compound	system	functional	remark	IR intensity per cell from the dynamic dipole normal to the surface [km/mol]
Q³ α-cristobalite SiO2(101) surface (4.9 SiOH nm⁻²)	band of the antisymmetric C-H stretch of CH2 bonded to C and N (one mode per cell) at the reacting site after the step O-H* + Hf(NEt2)4 → O-Hf(NEt2)3* + HNEt2, slab model with a cell area of 1.6 nm²	rev-vdW-DF2	not checked against measurements; the product may have lower forms	0.0